tetragonal ScCu₂ (space group I4/mmm), biaxial ε∥ = -1.6%, (001) plane
functional: PBE
strain normal to the (001) plane: 1.597 %